| compound | symmetry | theory | remark | energy relative to the I-42d order [meV/atom] |
|---|---|---|---|---|
| ZnSnAs2 | Amm2 | HSE06 | doubtful: it includes the strain energy of another functional's geometry | 49.37 |